Calculated properties

C12H8AgN5O3 (C2, No. 5) by r2SCAN+D3(BJ)-ATM => me* 2.55 m_0
RbLiPbF6 (P312, No. 149) by BLYP => me* 1.36 m_0
monoclinic benzene (C6H6), P = 0.5 GPa by r2SCAN+D3(BJ) => me* 1.31 m_0
Ti3SnO8 (P2, No. 3), ε_[100] = +1.5%, uniaxial by DFT (PBEsol) => me* 1.55 m_0
chalcopyrite CuGaTe2, ε_[100] = +3%, uniaxial by DFT (LDA) => me* 0.04 m_0
CsK3S2 (I-42d, No. 122) by DFT (PBEsol) => me* 0.35 m_0
Pb3GeS2SeTe (I4mm, No. 107) by DFT (r2SCAN) => me* 1.08 m_0
InGa5Al2As8 (C2, No. 5) by hybrid DFT (HSE06) => me* 0.08 m_0
In3BP2As2 (Cmm2, No. 35) by HLE17 => me* 0.05 m_0
Ca2SnTe3 (P-3m1) by DFT (PBEsol) => me* 0.42 m_0
TiPtS3Se (Pm, No. 6) by rev-vdW-DF2 (remark: doubtful: the gap is so narrow that the bands may be inverted) => me* 0.58 m_0
AsFCl2 (Cm, No. 8), P = 1 GPa by PBEsol+D3(BJ) => me* 0.84 m_0